Simulation summary

CaY<sub>2</sub>Al<sub>9</sub> in R-3m, rhombohedral, neutral Y-on-Al antisite defect (site 2 of 3), 48-atom simulation cell; HSEsol; electronic DOS in a window of about ±0.4 eV centered on the Fermi energy: 0.373 states/eV per atom
YScIrNi in F-43m; r2SCAN; electronic DOS in a window of about ±0.2 eV centered on the Fermi energy: 0.527 states/eV per atom; mean Fermi velocity ⟨v<sub>F</sub>⟩: 6.013 10⁵ m/s